{"formula": "HfZr2TiCu2", "sg": "P4mm", "xc": "r2SCAN", "wavelength of the reflectance dip [nm]": 620, "R_min at the reflectivity dip [%]": 56}
{"formula": "InPtCoZr", "sg": "F-43m", "xc": "r2SCAN", "wavelength of the reflectance dip [nm]": 650, "R_min at the reflectivity dip [%]": 46}
{"formula": "Sr10As4O3", "sg": "I4/mmm", "xc": "r2SCAN+rVV10", "wavelength of the reflectance dip [nm]": 720, "R_min at the reflectivity dip [%]": 4}
{"formula": "CuIrSr3", "sg": "Pmmn", "xc": "r2SCAN", "wavelength of the reflectance dip [nm]": 470, "R_min at the reflectivity dip [%]": 42}
{"formula": "GaCr4Mo", "sg": "F-43m", "xc": "r2SCAN", "wavelength of the reflectance dip [nm]": 610, "R_min at the reflectivity dip [%]": 58}
{"formula": "RhCr4V5", "sg": "P4/mmm", "xc": "r2SCAN", "wavelength of the reflectance dip [nm]": 720, "R_min at the reflectivity dip [%]": 54}
{"formula": "cubic PtBaAs", "xc": "r2SCAN+rVV10", "wavelength of the reflectance dip [nm]": 510, "R_min at the reflectivity dip [%]": 38}
{"formula": "Pd6MgSi4", "sg": "P-6m2", "xc": "r2SCAN", "wavelength of the reflectance dip [nm]": 510, "R_min at the reflectivity dip [%]": 47}
{"formula": "Y2Ru5InSi2", "sg": "P4/mbm", "xc": "r2SCAN", "wavelength of the reflectance dip [nm]": 620, "R_min at the reflectivity dip [%]": 42}
{"formula": "AgLiBr3", "sg": "Cc", "xc": "r2SCAN+rVV10", "wavelength of the reflectance dip [nm]": 400, "R_min at the reflectivity dip [%]": 3}
{"formula": "Ir2NiMn", "sg": "P4/mmm", "xc": "r2SCAN", "wavelength of the reflectance dip [nm]": 570, "R_min at the reflectivity dip [%]": 63}
{"formula": "InY2Ge2", "sg": "P4/mbm", "xc": "r2SCAN", "wavelength of the reflectance dip [nm]": 540, "R_min at the reflectivity dip [%]": 49}
{"formula": "NbS", "sg": "I41md", "xc": "r2SCAN", "wavelength of the reflectance dip [nm]": 670, "R_min at the reflectivity dip [%]": 43}
{"formula": "SnAl2Ru3", "sg": "P4/mmm", "xc": "r2SCAN", "wavelength of the reflectance dip [nm]": 700, "R_min at the reflectivity dip [%]": 26}
{"formula": "K6InSn2", "sg": "R-3m", "xc": "r2SCAN", "wavelength of the reflectance dip [nm]": 580, "R_min at the reflectivity dip [%]": 34}
{"formula": "ZnZr2ScO", "sg": "P4/mmm", "xc": "r2SCAN", "wavelength of the reflectance dip [nm]": 580, "R_min at the reflectivity dip [%]": 50}
{"formula": "HfMgY2", "sg": "P4/mmm", "xc": "r2SCAN", "wavelength of the reflectance dip [nm]": 690, "R_min at the reflectivity dip [%]": 54}
{"formula": "Ru2NbTaLa", "sg": "I-4m2", "xc": "r2SCAN", "wavelength of the reflectance dip [nm]": 490, "R_min at the reflectivity dip [%]": 50}
{"formula": "La6GeSe5", "sg": "C2/m", "xc": "r2SCAN+rVV10", "wavelength of the reflectance dip [nm]": 460, "R_min at the reflectivity dip [%]": 19}
{"formula": "Sr5CaAu6", "sg": "Immm", "xc": "r2SCAN", "wavelength of the reflectance dip [nm]": 480, "R_min at the reflectivity dip [%]": 20}
{"formula": "MoW2V3", "sg": "Cmmm", "xc": "r2SCAN", "wavelength of the reflectance dip [nm]": 400, "R_min at the reflectivity dip [%]": 50}
{"formula": "Y6C2PTe3", "sg": "C2/m", "xc": "r2SCAN", "wavelength of the reflectance dip [nm]": 430, "R_min at the reflectivity dip [%]": 30}
{"formula": "Bi2BaAs2", "sg": "R-3m", "xc": "r2SCAN+rVV10", "wavelength of the reflectance dip [nm]": 690, "R_min at the reflectivity dip [%]": 40}
{"formula": "HfCo2Ga3", "sg": "P6/mmm", "xc": "r2SCAN", "wavelength of the reflectance dip [nm]": 470, "R_min at the reflectivity dip [%]": 40}